Compound; Symmetry; Case; Functional; Remark; Result
diamond cubic Si; Fd-3m, No. 227; ruthenium interstitial defect (Ru_i), charge +1, spin 1/2, about D2d symmetry, nucleus: Si with 4 Si at 2.35 to 2.38 Å and 1 Ru at 2.77 Å, 2.77 Å from the atom with the most spin, mean of 2 alike; DD-PBE0 on HSE06 geometries; -; net spin on the atom (in its Voronoi cell) 0.023 electrons
free-standing (011) slab of polar orthorhombic (Pca21) ZrO2 with 8 cation layers; -; polar axis c, with 2 H2O taken up on each face per 38 Å² cell; r2SCAN+rVV10; not checked against measurements; energy of the crystal that it was cut from relative to the bulk monoclinic (P21/c) phase 34.8 meV per cation
a-In–Ga–Zn–O with cation ratio In:Ga:Zn = 10:1:1; -; "In atom (with a share of the trapped electrons; neighbours O at 2.11, 2.14, 2.24, 2.29 and 2.31 Å; nearest metal In at 2.88 Å; 1.91 Å from the defect) at an O vacancy (charge 0; the missing O was bonded to 3 In; nearest metals In at 1.3 Å, In at 1.9 Å, In at 2.5 Å, In at 3.6 Å and In at 3.6 Å)"; r²SCAN; "not checked against measurements; a learned potential made the glass; includes a lasting rearrangement of the glass; with the core hole its sign may differ"; "initial-state In 1s binding-energy shift (relative to its element's mean in the defect-free film) 0.12 eV; initial-state In 1s binding-energy shift (relative to the same atom without the defect) 0.74 eV"
gas-phase ion-pair formation e⁻ + RuEt(CO)2 → Ru(CO)2⁻ + C2H5⁺ + e⁻; -; -; r2SCAN-D4//ωB97X-D3(BJ); not checked against measurements; thermochemical threshold energy at 0 K 9.24 eV